PBEsol with a finer k-mesh on r²SCAN+rVV10 geometries gives a shorted capacitor of polar (Pca21) Hf0.5Zr0.5O2 (001) between O-ended IrO2(100) electrodes (8 cation planes thick, ordered alloy, rutile IrO2 strained to fit the film, abrupt single-domain model, polarization counted from cubic fluorite, with 1/2 O removed for each outermost cation at its top interface, polarized away from the top interface) (remark: not checked against measurements; the reference film became distorted at an interface; includes any change in the interface's reconstruction) an uncorrected ΔE_red (stoichiometric → reduced interface, vs. O2 at 0 K) of 2.68 eV per O removed. r2SCAN predicts that cleavage on the (100) plane of CaF2 [Fm-3m] (fluorite-type structure, a cut that shares one atomic plane's atoms between the two sides, with F outermost on both sides) (remark: not checked against measurements; may depend on the slab's thickness) has a relaxed W_sep (1×1 cell, total for the two surfaces) of 2.08 J/m^2. r2SCAN predicts that H-doped MgZnO2 (Pmc2₁), 3.12% H_O, 1.3×10²¹ cm⁻³ (ordered alloy, periodic array of neutral dopants, site beside 2 Mg and 2 Zn, at the undoped r2SCAN lattice, site symmetry m, no spin-orbit coupling) (remark: the same calculation in HSE06 missed its lab check; another form is close in energy, and other methods may prefer it) has a Drude optical mass parallel to a for the undoped host bands rigidly filled with the same number of conduction electrons of 0.496 m₀, an optical effective mass along b of the undoped host in the rigid-band approximation at the same electron concentration of 0.516 m₀ and a m_opt,∥c (undoped host, RBA, matched electron concentration) of 0.505 m₀. transition-state theory with Eckart tunneling on ωB97M-V//ωB97X-D3(BJ) gives the protolytic elimination of CH4 from Al(CH3)ClF + HF to form AlClF2 in the gas phase (remark: this method missed its lab check on rates; overstated, as the saddle lies below the reactants) a decadic logarithm of the reaction rate constant in cm³ per molecule per second at 100 °C in the high-pressure limit of -11.0, a decadic logarithm of the reaction rate constant in cm³ per molecule per second at 200 °C in the high-pressure limit of -11.5, a decadic logarithm of the reaction rate constant in cm³ per molecule per second at 300 °C in the high-pressure limit of -11.7 and a decadic logarithm of the reaction rate constant in cm³ per molecule per second at 400 °C in the high-pressure limit of -11.9. PBEsol on HSE06 geometries predicts that the Te_P-V_P associate in 3C-gallium(III) phosphide (charge +1, spin 1/2, about C1 symmetry, nucleus: P with 4 Ga at 2.35 to 2.36 Å, 5.91 Å from the atom with the most spin) (remark: this charge is never the stable one) has a net unpaired spin inside the atomic Voronoi polyhedron of 0.032 electrons. r²SCAN-D4/SMD//B3LYP-D4 gives the H3O⁺-assisted cleavage of the Si–N bond of Si(NH2)2(OH)-N(SiH3)2 (a Si3N4 model cluster) by H3PO4 in water (with 3 extra water molecules treated explicitly, 1 mol L⁻¹ preassembled etchant, via an associative pathway) (remark: this method missed its lab check) a ΔG_RC relative to isolated reactants (T = 25 °C) of -20.8 kJ/mol, a ΔG of the first intermediate (adduct) vs. separated reactants at 25 °C of -33.0 kJ/mol, a ΔG of TS2 vs. separated reactants (H transfer, 25 °C) of -32.8 kJ/mol, a relative Gibbs energy of the adduct INT2 (25 °C, separated reactants as zero) of -71.0 kJ/mol, a Gibbs energy at 25 °C of the third activated complex (formation of the Si–O bond and transfer of hydrogen) taking the separated reactants as zero of -47.1 kJ/mol and a ΔG(INT3, adduct) vs. separated reactants at 25 °C of -58.8 kJ/mol. r²SCAN ΔSCF on HSE06 geometries predicts that a Ga atom (bonded to 4 O at 1.80 to 1.87 Å; 2.0 Å from the defect's centre; 5.2 Å into the amorphous InGa3Zn2O8 from the interface) at an O vacancy (charge +2; 6.5 Å into the amorphous InGa3Zn2O8 from the interface) in a stack of amorphous Al2O3 film on amorphous InGa3Zn2O8 (remark: atoms' shifts narrowly missed their lab check; one small model of the interface; includes a wider rearrangement of the stack; atoms move off their sites) has a Ga 2p CLS vs. the same atom with the defect absent of 1.06 eV. rev-vdW-DF2 with HSE06 band edges gives Co_Sc in cubic scandium(III) oxide [Ia-3] (Wyckoff site 8a, coordination number 6 with O ligands, mean distance 2.12 Å, each chemical potential equal to the energy per atom of the pure element) (remark: not checked against measurements) a formation energy (E_F = E_g/2) of 7.21 eV and a favored charge state for the Fermi level at the gap center of 0.00 e. HSE06 predicts that H_i at the SiO2/GaN interface for both polarities of GaN (interface 1: Ga-face GaN(0001)/SiO2, 1.2 Å into GaN, coordination: 1 N (q = +1), 1 Ga (q = -1)) (remark: one site in one model; its depth differs with its charge; this method missed its lab check) has a thermodynamic charge-state transition energy (+1/-1) from the valence band top of GaN of 1.85 eV, an E_c − E(+1/-1), GaN of 1.36 eV, a thermodynamic transition level ε(+1/-1) relative to the valence band maximum of amorphous SiO2 of 2.89 eV and a depth of the (+1/-1) defect level below the conduction band edge of amorphous SiO2 of 4.59 eV. r2SCAN predicts that an In atom (bonded to 6 O at 2.10 to 2.25 Å) in amorphous In-Ga-Zn-O (In:Ga:Zn = 3:2:1) (no defects, quench #4) (remark: such values missed their lab check, which had only other elements; a learned potential made the glass) has a ¹¹⁵In quadrupolar coupling constant C_Q of -169 MHz and an EFG asymmetry parameter η of 0.86. r²SCAN+rVV10 on rev-vdW-DF2 geometries gives an ordered monolayer of the phosphonic acid C11H25O4P (R-PO(OH)2 → RPO3H* + H*, R = 11-hydroxyundecyl, H* on a surface anion) on bare GaN(10-10) (remark: not checked against measurements; a small difference, which magnifies errors; at one density or more, protons moved, so the layer isn't quite the equation's product) an energy change per molecule added on taking the packing density from 2.43 to 3.04 per nm² (negative if energy is released) of -7.1 eV and an energy change per molecule added on taking the packing density from 3.04 to 4.06 per nm² (negative if energy is released) of -2.8 eV. r2SCAN predicts that La at the coincidence interface of Mo(001) with TiN(001) (one solute atom per 0.79 nm², matched at 8:9 surface cells, rotated by 45°, TiN strained by -0.7% and -0.7%) (remark: not checked against measurements; an idealized interface, with no sites tried inside the TiN) has a solute free-surface segregation energy, TiN fracture surface vs bulk Mo substitutional site (negative if favourable) of -1.87 eV. HSE06 gives Mn_i in cubic boron nitride (remark: a lower state may be missing; less sure for a partly filled d or f shell; a charge may not be stable; the host's gap may be too narrow; this method missed its lab check) a (0/+) charge transition level above the VBM of 4.77 eV, a (0/+) charge transition level below the CBM of 1.02 eV, a (-/0) charge transition level above the VBM of 4.99 eV and a (-/0) charge transition level below the CBM of 0.80 eV. HISS predicts that the N_C-V_C associate in 4H-carborundum (C_h–C_k site pair, M(q = 0) = 1 μ_B, M(q = -1) = 0 μ_B) (remark: such values missed their lab check) has a relaxation energy in charge state 0, from the equilibrium geometry of charge state -1 of 0.55 eV, a dimensionless Huang–Rhys coupling constant S for the defect relaxing in charge state 0 from its charge -1 geometry of 11, an effective phonon energy ħΩ in charge state 0, along the 0/-1 configuration coordinate of 47 meV, a relaxation energy in charge state -1, from the equilibrium geometry of charge state 0 of 0.59 eV, a dimensionless Huang–Rhys coupling constant S for the defect relaxing in charge state -1 from its charge 0 geometry of 10 and an effective phonon energy ħΩ in charge state -1, along the 0/-1 configuration coordinate of 52 meV. HSE06 on r²SCAN geometries gives an In atom (neighbours O at 2.14, 2.15, 2.16, 2.18, 2.19 and 2.20 Å; nearest metal Zn at 2.95 Å; 3.23 Å from the defect) at an O vacancy with one H 2.7 Å away (charge 0; as H on metal; the missing O was bonded to 1 In, 1 Ga and 1 Zn; the metals nearest to the vacant site are In at 2.0 Å, Zn at 2.1 Å, Zn at 2.3 Å, Zn at 3.1 Å and In at 3.2 Å) in InGaZnO4 in the amorphous phase (remark: a learned potential made the glass; the structure isn't a minimum in HSE06; it may ionize in a larger cell; this form is never the stable one in HSE06) a s-like net spin within the atom's PAW radius of 0.004 electrons, a p-projected spin density integrated over the atomic PAW sphere of 0.000 electrons and a d contribution to the atomic spin moment inside the PAW sphere of 0.000 electrons. r2SCAN gives a Ga atom (bonded to 5 O; to 4 O without the defect; 3.36 Å from the defect) at an O vacancy holding two H (charge 0; as two H on metals; the missing O was bonded to 2 In and 1 Zn; nearest metals Zn at 2.0 Å, In at 2.1 Å, Zn at 2.9 Å, In at 3.1 Å and Zn at 3.4 Å) in amorphous In-Ga-Zn oxide (In:Ga:Zn = 2:1:2) (remark: such values missed their lab check; a learned potential made the glass; includes a lasting rearrangement of the glass) a gallium-71 quadrupolar coupling C_Q of -12.9 MHz and an EFG asymmetry parameter η of 0.79. HSE06-D3(BJ)//r²SCAN+rVV10 gives the ligand transfer F* + SiCl2(CH3)2 → Cl* + SiFCl(CH3)2, which hands Cl to a top Li atom (originally bonded to 5 F) on (100) LiF (1.18 nm² slab cell) (remark: not checked against measurements; the product has a lower form) a reaction energy at infinite separation of both reactants and products of 1.40 eV and a desorption energy (E_des) of the gas-phase product of 1.29 eV. LAK gives Y_Al in the Ru(0001)/a-Al2O3/Ru(0001) stack (2.4 Å from the outermost atomic plane of the electrode at interface 1, coordinated by 3 O and 2 Ru, 10.5×10¹³ cm⁻²) (remark: one site in one model; only its sign was checked against measurements) a shift in electron barrier height (positive if the EWF increases) of -0.04 eV. PBEsol on HSE06 geometries predicts that Zr_Y in C-type yttrium(III) oxide (charge 0, spin 1/2, on the Y site with 6 O at a mean 2.28 Å, about C3 symmetry, nucleus: O with 1 Zr at 2.25 Å and 3 Y at 2.29 to 2.33 Å, 2.25 Å from the atom with the most spin, mean of 3 alike) has an isotropic hyperfine interaction with the oxygen-17 nucleus of -4.26 MHz, an A_dip(¹⁷O) (A∥ = A_iso + 2A_dip) of -1.40 MHz, a nuclear quadrupole coupling constant of ¹⁷O of -1.02 MHz and a net unpaired spin inside the atomic Voronoi polyhedron of 0.017 electrons. r²SCAN+rVV10 predicts that a single V adatom on the Cu(100) surface has a ΔE for adatom–surface atom exchange of -0.334 eV. rev-vdW-DF2//r²SCAN+rVV10 gives the reaction O-Cu(hfac)* + HCOOH → O-Cu(O2CH)* + Hhfac (co-reactant's ligand exchange; following O-H* + Cu(hfac)2 → O-Cu(hfac)* + Hhfac; the grafted Cu is bonded to one O of the surface) on hydroxylated α-cristobalite SiO2(101) with 4.9 single silanols per nm² (in-plane supercell area 1.63 nm²) (remark: r2SCAN+rVV10 missed its lab check on barriers; a higher saddle may lie on the way; the saddle may be that of another motion) an E_act, greatest rise from an energy minimum to a first-order saddle point of 1.08 eV, an energy of the transition state above the separated reactants of 0.09 eV, an E_a,rev (largest minimum-to-saddle rise) of 0.09 eV and an overall activation energy, largest rise from any state to a later one, with desorption included of 1.81 eV. DD-r²SCAN gives the Al_Zr-H_i associate in ordered Hf0.5Zr0.5O2 [Pc] (spin-polarized, total moment 1 μB at charge state -1 and 0 μB at charge state -2, not the lowest-energy structure but a metastable one at charge state -2) (remark: one charge is never the lowest (negative U); from an extrapolated curve; such barriers missed their lab check, and real ones can be far lower) a ΔE_b for e⁻ capture (Marcus), initial charge state -1 of 0.09 eV. r²SCAN+rVV10 predicts that an As atom (bonded to 3 H, and to Hf of the surface) of intact adsorbed AsH3 on aminated m-HfO2(001) (3.8 μ-NH2 nm⁻², 3.8 μ-OH nm⁻²) (surface coverage 0.95 nm⁻²) (remark: the surface is metastable, as it has a lower form) has a d(As–H) of 1.51 angstrom, a r(As_ads–Hf_surf) of 3.16 angstrom and a height z (z = 0 at the top heavy atom of the adsorbate-free surface) of 1.6 angstrom. HSE06 predicts that the F_O-Si_Zr associate in monoclinic zirconium oxide [P21/c] (charge 0, spin 1/2, on the O site with 4 Zr at a mean 2.21 Å, about C1 symmetry, nucleus: Zr with 7 O at 2.05 to 2.28 Å, 3.43 Å from the atom with the most spin) (remark: this charge is never the stable one; the isotropic part lacks core polarization) has a b(⁹¹Zr) (axial hf coupling, A∥ = a + 2b) of -1.18 MHz.